Calculated properties

(112̄0) wurtzite MgTe surface, 13.8 Å film
functional: DFT (PBE)
surface energy: 0.28 J/m²

HfPtSi₂ (Pmn2₁, #31), Ge_Si (next to 3 Hf, 4 Pt and 3 Si), 1 in 16
functional: rev-vdW-DF2
remark: doubtful: it includes the strain energy of another functional's geometry
substitution energy: 0.55 eV

Ge₃C (P3m1, #156)
functional: DFT (PBEsol)
volume: 17.1 Å³ per atom

Si₃GeSn₂ (Imm2, #44), P_Si (next to 4 Sn), 1 in 15
functional: SevenNet-0 (machine-learned potential)
substitution energy: -0.18 eV

La2HgPbSi2 (Imm2), (010) surface, 9.1 Å film
functional: DFT (PBEsol)
density of states within about 0.2 eV of the Fermi level: 0.428 states/eV per atom

(112̄0) CoPd surface (P6̄m2, #187), 8.0 Å film
functional: DFT (r2SCAN)
net magnetic moment: 1.20 μB per atom

(100) CsNa₃O₂ surface (C2/m, #12), 6.7 Å film
functional: DFT-LDA
calculated smallest direct gap: 1.202 eV

(001) Ni₃Al₄ surface (C2/m, #12), 9.1 Å film
functional: DFT (PBEsol)
work function: 4.51 eV

tetragonal BaSnF₄, nanosheet, 2 layers
functional: PBE+D3
electron affinity: 1.86 eV

(100) PtNiSi₂ surface (Pmn2₁, #31), 5.2 Å film
functional: DFT (PBEsol)
work function: 4.77 eV

HfZr3O8 (Amm2)
functional: DFT (r2SCAN)
remark: doubtful
hole mass (harmonic mean over directions): 1.545 m_e

Mg₃ZnO₄ (P2/m, #10)
functional: DFT (PBEsol)
calculated widest gap near the Fermi level: 2.833 eV
calculated gap between filled and empty levels: 2.833 eV